hexagonal niobium diboride by r2SCAN => hyperbolic window width ΔE 0.00 eV, chroma C* 7, color coordinate L* 87, CIE a* -4, b* color value (+ yellow, − blue) 6.1, smallest eigenvalue of the plasma frequency tensor 8.53 eV
Zr3Ni4As4 (space group Immm), spin-orbit: if heavy by r2SCAN => α²F-weighted log-average phonon energy from r2SCAN, including any correction for SOC 15.2 meV, λ⟨ω²⟩ (r2SCAN, with any SOC correction) 108 meV²
Ba3InN (space group Amm2) by r2SCAN => mass per unit volume 5.01 g/cm^3, decomposition energy (negative if stable) 62 meV/atom, cohesive energy per atom 3.20 eV atom⁻¹, electronic DOS g(EF) 0.35 per eV per atom
CuAlGeSe4 (space group I-4) by strained cells' stresses (r²SCAN) => longitudinal modulus M passed to AMSET 83 GPa
La3TbO6 (space group R-3) by G0W0 from r²SCAN, before the exciton (remark: 4f levels left out) => theoretical fundamental gap from G0W0 without electron–hole interaction 6.05 eV
CaPd4P2 (space group P4_2/mnm) by anisotropic Eliashberg theory in r²SCAN => superconducting transition temperature from anisotropic Eliashberg theory in r2SCAN, including any correction for spin-orbit coupling 1.7 K
Ta5Ga2Sn (space group Fmmm) by r2SCAN => magnetic moment per atom 0.0 μ_B/atom
Mn2FeO5 (space group Cmcm) by r²SCAN+U => bulk modulus K 167 GPa